V, (111) film, about 8 Å thick, with Ta for the outermost V
functional: HISS
vacuum work function: 3.14 eV

tetragonal Mg-Zr-In compound MgZr2In in I4/mmm, (100) surface plane, 6.5 Å slab
functional: r2SCAN meta-GGA
vacuum work function: 3.76 eV

cubic Nb-Co-Cu compound NbCo2Cu in Fm-3m, (110) surface plane, 6.1 Å slab
functional: DFT (PBEsol)
vacuum work function: 4.72 eV

hexagonal magnesium silicide (Mg2Si) in P-62m, (10-10) surface plane, 18.2 Å slab
functional: DFT-LDA
vacuum work function: 3.87 eV

IrPt2 in P-3m1, (10-10) surface, 21.5 Å film
functional: r²SCAN+SOC
vacuum work function: 5.50 eV

W-Ir compound WIr, film with its surfaces parallel to the (110) planes, parent-cubic {100} orientation, thickness of about 8 Å, with replacement of the outermost iridium by nickel
functional: HSE12
vacuum work function: 4.05 eV

tetragonal CsO2 in I4/mmm, (001) surface, 14.3 Å film
functional: rev-vdW-DF2
vacuum work function: 4.31 eV

triclinic vanadium oxide (VO2) in P-1, (010) surface plane, 15.0 Å slab
functional: r2SCAN meta-GGA
vacuum work function: 5.21 eV
experiment: VO2 (P21/c): work function 4.81 eV

orthorhombic W-Ru-Cu-Al compound WRuCu2Al6 in Amm2, (010) surface plane, 8.5 Å slab
functional: r²SCAN+SOC
vacuum work function: 4.49 eV

cerium silver germanide (CeAgGe), film with its surfaces parallel to the (11-20) planes, slab thickness of about 9 Å
functional: DFT (PBEsol)
vacuum work function: 3.60 eV

tetragonal Eu-Ga-Al compound EuGa2Al2 in I4/mmm, (100) surface plane, 4.2 Å slab
functional: PBEsol+SOC
vacuum work function: 4.09 eV

orthorhombic zirconium cobalt germanide (ZrCoGe) in Pnma, (010) surface plane, 3.9 Å slab
functional: r²SCAN+rVV10
vacuum work function: 4.42 eV

cubic Ag-Cu-Sn compound AgCuSn in F-43m, (110) surface plane, 6.4 Å slab
functional: HSE06 hybrid DFT
remark: doubtful
vacuum work function: 4.33 eV

tetragonal Ba-Ag-In compound Ba4AgIn in P4/mmm, (101) surface plane, 7.9 Å slab
functional: r2SCAN meta-GGA
vacuum work function: 2.37 eV

tetragonal Y-Cu-Al compound Y5Cu4Al in P4/mmm, (110) surface plane, 4.9 Å slab
functional: HSE06 hybrid DFT
vacuum work function: 3.19 eV

Au-Ag-Zn compound AuAg6Zn2, film with its surfaces parallel to the (110) planes, about 11 Å thick, orientation given in the ordered crystal's axes, with indium in place of the outermost silver
functional: r2SCAN meta-GGA
remark: doubtful: the cells may differ in a second way, such as a distortion that only some of them made, so their differences needn't come from the stated change
vacuum work function: 4.28 eV